Calculated properties

Q: What does ωB97M-V/SMD//B3LYP-D4 give for hydrolytic Ti–N bond cleavage with H₃O⁺ in acidic aqueous solution (oxidised titanium nitride surface modelled as a Ti(OH)₃-NHTi(OH)₃ cluster) (extra explicit H2O: 3, etchant: 1 mol/L, reaction type: hydrolysis) (remark: this method missed its lab check; no saddle was found, so a constrained structure stands in for it; includes the metal's uptake of water; the metal may hold too few waters; forms with a further bridge, which can be much lower, were left out)?
A: The transition-state electronic energy for Ti–N bond cleavage relative to separated reactants is -91.4 kJ mol⁻¹.

Q: What does ωB97M-V/SMD//B3LYP-D4 give for hydrolytic cleavage of the indium–nitrogen bond of the InN model compound In(OH)₂(H₂O)-NHIn(OH)₂(H₂O) by H₃O⁺ in aqueous acid (extra explicit H2O: 3, etchant: 1 mol/L, reaction type: hydrolysis) (remark: this method missed its lab check; includes the metal's uptake of water; the metal may hold too few waters; forms with a further bridge, which can be much lower, were left out)?
A: The electronic energy of the transition state relative to the separated reactants (In-N breaks and H transfer) is -72.0 kJ/mol.

Q: What does ωB97M-V/SMD//B3LYP-D4 give for the aqueous cleavage of the Al-O bond of [Al(OH)3-OSi(OH)3]⁻ (a cluster model of a silicate of Al) by water (hydrolysis in pure water, 3 additional explicit water molecules) (remark: this method missed its lab check; includes the metal's uptake of water; the metal may hold too few waters; forms with a further bridge, which can be much lower, were left out)?
A: The transition-state electronic energy for Al–O bond cleavage relative to separated reactants is -5.0 kJ mol⁻¹.